Calculated properties

At the PBE+D3(BJ) level, a two-dimensional crystal of rhombohedral molybdenum disulphide (2 layers) (remark: doubtful) shows a conduction band minimum below the vacuum level of 4.19 eV. Experiment gives MoS2 (P63/mmc) an electron affinity of 4 eV.